Simulation summary

Within r2SCAN meta-GGA, a Ga atom (neighbours O at 1.84, 1.85 and 1.86 Å; H at 1.54 Å; nearest metal Zn at 2.75 Å; 1.54 Å from the defect) at an O vacancy holding one H (charge -1; as H on metal; the missing O was bonded to 1 In, 1 Ga and 1 Zn; nearest metals In at 1.7 Å, Zn at 1.8 Å, Ga at 2.3 Å, In at 3.7 Å and In at 4.2 Å) in amorphous InGaZnO4 with a low mass density of 4.75 g cm⁻³ (remark: not checked against measurements; a learned potential made the glass; metals trap two of the electrons, and in HSE06 such forms are almost never as stable as charge +1; without the cell's charged background, about 0.2 eV higher per unit of positive charge; with the core hole its sign may differ) is found to have an initial-state gallium 1s core-electron binding energy minus its mean value in the film without defects of -0.36 eV and an initial-state gallium 1s core-electron binding energy minus that of the same atom without the defect of 0.00 eV.

Within r2SCAN meta-GGA, a Ga atom (bonded to 5 O; 3.50 Å from the defect) at interstitial H (charge -1; as H on metal; nearest metals Zn at 1.8 Å, In at 2.0 Å, In at 2.1 Å, Zn at 3.2 Å and In at 3.3 Å) in a-In–Ga–Zn–O with cation ratio In:Ga:Zn = 10:1:1 (remark: not checked against measurements; a learned potential made the glass; usually not the lowest form at this charge; without the cell's charged background, about 0.2 eV higher per unit of positive charge; with the core hole its sign may differ) is found to have an initial-state gallium 1s core-electron binding energy minus its mean value in the film without defects of -0.17 eV and an initial-state gallium 1s core-electron binding energy minus that of the same atom without the defect of -0.06 eV.

A Ga atom (bonded to 4 O; 3.88 Å from the defect) at interstitial H (charge -1; as a hydroxyl; nearest metals Zn at 2.3 Å, Zn at 2.4 Å, Ga at 2.4 Å, Zn at 2.7 Å and Zn at 2.9 Å) in a-In–Ga–Zn–O with cation ratio In:Ga:Zn = 1:3:6 was studied in r2SCAN meta-GGA (remark: not checked against measurements; a learned potential made the glass; metals trap two of the electrons, and in HSE06 such forms are almost never as stable as charge +1; without the cell's charged background, about 0.2 eV higher per unit of positive charge; with the core hole its sign may differ), where its initial-state gallium 1s core-electron binding energy minus its mean value in the film without defects equals 0.10 eV and its initial-state gallium 1s core-electron binding energy minus that of the same atom without the defect equals 0.02 eV.

Within r2SCAN meta-GGA, a Ga atom (bonded to 5 O; 3.38 Å from the defect) at an O vacancy holding two H (charge +2; as one H on metal and a hydroxyl; the missing O was bonded to 3 Ga; nearest metals Ga at 1.8 Å, Ga at 1.9 Å, Ga at 2.2 Å, Ga at 2.8 Å and Ga at 2.9 Å) in amorphous Ga2O3 (remark: not checked against measurements; a learned potential made the glass; without the cell's charged background, about 0.2 eV higher per unit of positive charge; with the core hole its sign may differ) is found to have an initial-state gallium 1s core-electron binding energy minus its mean value in the film without defects of -0.04 eV and an initial-state gallium 1s core-electron binding energy minus that of the same atom without the defect of 0.15 eV.

Within r2SCAN meta-GGA, a Ga atom (neighbours O at 1.83, 1.87 and 1.90 Å; H at 1.55 Å; nearest metal Ga at 3.16 Å; 1.55 Å from the defect) at an O vacancy holding two H (charge 0; as two H on metals; the missing O was bonded to 1 In, 2 Ga and 1 Zn; nearest metals Ga at 1.8 Å, Ga at 2.1 Å, In at 2.1 Å, Zn at 2.6 Å and Zn at 3.6 Å) in amorphous In-Ga-Zn oxide (In:Ga:Zn = 1:2:1) (remark: not checked against measurements; a learned potential made the glass; with the core hole its sign may differ) is found to have an initial-state gallium 1s core-electron binding energy minus its mean value in the film without defects of -0.26 eV and an initial-state gallium 1s core-electron binding energy minus that of the same atom without the defect of -0.16 eV.

Within r2SCAN meta-GGA, a Ga atom (bonded to 4 O; to 5 O without the defect; 3.46 Å from the defect) at an O vacancy (charge 0; the missing O was bonded to 2 In and 1 Ga; nearest metals Ga at 1.5 Å, In at 1.7 Å, In at 2.7 Å, Ga at 3.1 Å and Ga at 3.2 Å) in amorphous InGaO_x (In/Ga = 1/1) (remark: not checked against measurements; a learned potential made the glass; with the core hole its sign may differ) is found to have an initial-state gallium 1s core-electron binding energy minus its mean value in the film without defects of 0.56 eV and an initial-state gallium 1s core-electron binding energy minus that of the same atom without the defect of 0.11 eV.

Within r2SCAN meta-GGA, a Ga atom (bonded to 4 O; 3.33 Å from the defect) at an O vacancy holding one H (charge -1; as H on metal; the missing O was bonded to 2 In and 2 Zn; nearest metals Zn at 2.0 Å, In at 2.3 Å, In at 2.4 Å, Ga at 2.5 Å and Zn at 2.6 Å) in a-In–Ga–Zn–O with cation ratio In:Ga:Zn = 3:1:1 (remark: not checked against measurements; a learned potential made the glass; it may ionize in a larger cell; metals trap two of the electrons, and in HSE06 such forms are almost never as stable as charge +1; without the cell's charged background, about 0.2 eV higher per unit of positive charge; with the core hole its sign may differ) is found to have an initial-state gallium 1s core-electron binding energy minus its mean value in the film without defects of -0.14 eV and an initial-state gallium 1s core-electron binding energy minus that of the same atom without the defect of -0.14 eV.

A Ga atom (with a share of the trapped electrons; neighbours O at 1.87, 1.88 and 1.92 Å; nearest metal In at 2.54 Å; 1.44 Å from the defect) at an O vacancy (charge 0; the missing O was bonded to 1 In and 2 Ga; nearest metals Ga at 1.4 Å, Ga at 2.0 Å, In at 2.1 Å, Ga at 3.4 Å and Ga at 3.4 Å) in amorphous InGaO_x (In/Ga = 1/2) was studied in r2SCAN meta-GGA (remark: not checked against measurements; a learned potential made the glass; with the core hole its sign may differ), where its initial-state gallium 1s core-electron binding energy minus its mean value in the film without defects equals 0.47 eV and its initial-state gallium 1s core-electron binding energy minus that of the same atom without the defect equals 0.43 eV.

A Ga atom (bonded to 4 O and 1 H; to 5 O without the defect; 1.94 Å from the defect) at an O vacancy holding one H (charge +1; as H on metal; the missing O was bonded to 2 Ga and 1 Zn; nearest metals Ga at 1.9 Å, Ga at 2.0 Å, Ga at 3.2 Å, Ga at 3.3 Å and Zn at 3.5 Å) in amorphous Ga-Zn oxide (Ga:Zn = 5:1) was studied in r2SCAN meta-GGA (remark: not checked against measurements; a learned potential made the glass; without the cell's charged background, about 0.2 eV higher per unit of positive charge; with the core hole its sign may differ), where its initial-state gallium 1s core-electron binding energy minus its mean value in the film without defects equals 0.63 eV and its initial-state gallium 1s core-electron binding energy minus that of the same atom without the defect equals 0.50 eV.

A Ga atom (with a share of the trapped electrons; neighbours O at 1.88, 1.91 and 2.07 Å; nearest metal In at 2.81 Å; 1.28 Å from the defect) at an O vacancy (charge 0; the missing O was bonded to 1 In and 3 Ga; nearest metals Ga at 1.3 Å, In at 2.2 Å, Ga at 2.4 Å, Ga at 3.0 Å and In at 3.5 Å) in amorphous InGaO_x (In/Ga = 1/5) was studied in r2SCAN meta-GGA (remark: not checked against measurements; a learned potential made the glass; with the core hole its sign may differ), where its initial-state gallium 1s core-electron binding energy minus its mean value in the film without defects equals 0.10 eV and its initial-state gallium 1s core-electron binding energy minus that of the same atom without the defect equals -0.03 eV.

Within r2SCAN meta-GGA, a Ga atom (bonded to 4 O; 3.97 Å from the defect) at an O vacancy holding one H (charge +1; as H on metal; the missing O was bonded to 2 Ga and 1 Zn; nearest metals Ga at 1.7 Å, Zn at 1.9 Å, Ga at 2.1 Å, Ga at 2.9 Å and In at 3.5 Å) in a-In–Ga–Zn–O with cation ratio In:Ga:Zn = 1:3:2 (remark: not checked against measurements; a learned potential made the glass; without the cell's charged background, about 0.2 eV higher per unit of positive charge; with the core hole its sign may differ) is found to have an initial-state gallium 1s core-electron binding energy minus its mean value in the film without defects of -0.20 eV and an initial-state gallium 1s core-electron binding energy minus that of the same atom without the defect of -0.10 eV.

A Ga atom (with a share of the trapped electrons; neighbours O at 1.91, 1.98, 1.98 and 2.03 Å; nearest metal In at 2.83 Å; 3.22 Å from the defect) at interstitial H (charge -1; as a hydroxyl; nearest metals Ga at 2.5 Å, Ga at 2.6 Å, Ga at 2.6 Å, In at 2.9 Å and In at 2.9 Å) in a-In–Ga–Zn–O with cation ratio In:Ga:Zn = 2:3:1 was studied in r2SCAN meta-GGA (remark: not checked against measurements; a learned potential made the glass; it may ionize in a larger cell; metals trap two of the electrons, and in HSE06 such forms are almost never as stable as charge +1; without the cell's charged background, about 0.2 eV higher per unit of positive charge; with the core hole its sign may differ), where its initial-state gallium 1s core-electron binding energy minus its mean value in the film without defects equals 0.18 eV and its initial-state gallium 1s core-electron binding energy minus that of the same atom without the defect equals 0.01 eV.

Within r2SCAN meta-GGA, a Ga atom (bonded to 4 O; 3.45 Å from the defect) at an O vacancy (charge 0; the missing O was bonded to 2 In and 2 Zn; nearest metals In at 1.3 Å, In at 1.8 Å, Zn at 2.3 Å, Zn at 2.7 Å and Ga at 3.5 Å) in amorphous In-Ga-Zn oxide (In:Ga:Zn = 2:1:1) (remark: not checked against measurements; a learned potential made the glass; includes a lasting rearrangement of the glass; with the core hole its sign may differ) is found to have an initial-state gallium 1s core-electron binding energy minus its mean value in the film without defects of 0.56 eV and an initial-state gallium 1s core-electron binding energy minus that of the same atom without the defect of 0.41 eV.

A Ga atom (with a share of the trapped electrons; neighbours O at 1.85, 1.88 and 1.93 Å; nearest metal In at 2.56 Å; 4.25 Å from the defect) at interstitial H (charge -1; as a hydroxyl; nearest metals In at 2.7 Å, In at 2.7 Å, In at 2.7 Å, Ga at 2.8 Å and In at 3.2 Å) in amorphous In-Ga oxide (In:Ga = 3:1) was studied in r2SCAN meta-GGA (remark: not checked against measurements; a learned potential made the glass; metals trap two of the electrons, and in HSE06 such forms are almost never as stable as charge +1; includes a lasting rearrangement of the glass; without the cell's charged background, about 0.2 eV higher per unit of positive charge; with the core hole its sign may differ), where its initial-state gallium 1s core-electron binding energy minus its mean value in the film without defects equals 0.29 eV and its initial-state gallium 1s core-electron binding energy minus that of the same atom without the defect equals -0.10 eV.

A Ga atom (bonded to 5 O; 3.99 Å from the defect) at an O vacancy (charge 0; the missing O was bonded to 1 Ga and 2 Zn; nearest metals Ga at 1.5 Å, Zn at 1.6 Å, Zn at 2.0 Å, Zn at 3.5 Å and Zn at 3.6 Å) in a-In–Ga–Zn–O with cation ratio In:Ga:Zn = 1:1:2 was studied in r2SCAN meta-GGA (remark: not checked against measurements; a learned potential made the glass; with the core hole its sign may differ), where its initial-state gallium 1s core-electron binding energy minus its mean value in the film without defects equals -0.05 eV and its initial-state gallium 1s core-electron binding energy minus that of the same atom without the defect equals -0.04 eV.

A Ga atom (with a share of the trapped electrons; neighbours O at 1.82, 1.92 and 1.96 Å; nearest metal Zn at 2.43 Å; 1.38 Å from the defect) at an O vacancy (charge 0; the missing O was bonded to 2 Ga and 1 Zn; nearest metals Ga at 1.4 Å, Zn at 1.8 Å, Ga at 2.1 Å, Ga at 3.3 Å and Zn at 3.3 Å) in amorphous Ga-Zn oxide (Ga:Zn = 1:1) was studied in r2SCAN meta-GGA (remark: not checked against measurements; a learned potential made the glass; with the core hole its sign may differ), where its initial-state gallium 1s core-electron binding energy minus its mean value in the film without defects equals -0.01 eV and its initial-state gallium 1s core-electron binding energy minus that of the same atom without the defect equals 0.06 eV.

Within r2SCAN meta-GGA, a Ga atom (bonded to 4 O; 2.46 Å from the defect) at an O vacancy (charge +2; the missing O was bonded to 1 In, 1 Ga and 1 Zn; nearest metals Zn at 2.0 Å, Ga at 2.5 Å, In at 2.5 Å, Zn at 3.2 Å and Ga at 3.6 Å) in a-In–Ga–Zn–O with cation ratio In:Ga:Zn = 4:2:3 (remark: not checked against measurements; a learned potential made the glass; without the cell's charged background, about 0.2 eV higher per unit of positive charge; with the core hole its sign may differ) is found to have an initial-state gallium 1s core-electron binding energy minus its mean value in the film without defects of 0.74 eV and an initial-state gallium 1s core-electron binding energy minus that of the same atom without the defect of 0.60 eV.

Within r2SCAN meta-GGA, a Ga atom (bonded to 5 O; 3.98 Å from the defect) at interstitial H (charge +1; as a hydroxyl; nearest metals Zn at 2.5 Å, Zn at 2.6 Å, Ga at 2.7 Å, In at 2.7 Å and In at 2.9 Å) in a-In–Ga–Zn–O with cation ratio In:Ga:Zn = 2:2:1 (remark: not checked against measurements; a learned potential made the glass; without the cell's charged background, about 0.2 eV higher per unit of positive charge; with the core hole its sign may differ) is found to have an initial-state gallium 1s core-electron binding energy minus its mean value in the film without defects of -0.14 eV and an initial-state gallium 1s core-electron binding energy minus that of the same atom without the defect of 0.17 eV.